Calculated properties

otherwise H-terminated Si(111), band of the bend of SiH bonded to three Si (2 modes per cell) at the reacting site after the step GeH4(g) → GeH3* + H* (at two neighbouring top atoms (bare Si and bare Si)), in-plane cell area of 1.2 nm² by rev-vdW-DF2 (remark: not checked against measurements; the product may have lower forms) -> out-of-plane IR intensity per cell 0.1 km/mol
α-cristobalite SiO2(101) with 4.9 single silanols per nm², band of the skeletal bend at CH bonded to two C and Ru (mixed with the antisymmetric Ru-C stretch of CH bonded to two C and Ru; one mode per cell) at the reacting site after the step O-H* + Ru(EtCp)(dmpd) → O-Ru(EtCp)* + Hdmpd (dmpd = 2,4-dimethylpentadienyl), 1.6 nm² cell by DFT-PBEsol (remark: not checked against measurements; the product may have lower forms) -> out-of-plane IR intensity per cell 3.0 km/mol